| Crystal | Symmetry | Case | Functional | Remark | Result |
|---|---|---|---|---|---|
| Cu2ZnSiS4 | Pmn21 | Re substituting for Si, 1 in 4 | MS0 | doubtful: it includes the strain energy of another functional's geometry | substitution energy 3.29 eV |
| Na3AlF6 | P21/c | Pb substituting for Al, 1 in 4 | BEEF-vdW | doubtful: it includes the strain energy of another functional's geometry | substitution energy 7.27 eV |
| Sr4Bi2S | I4/mmm | - | PBEsol | - | volume 36.7 Å³/atom |
| MnPt4Ni4 | No. 139 | - | r2SCAN | - | energy of formation -0.19 eV/atom |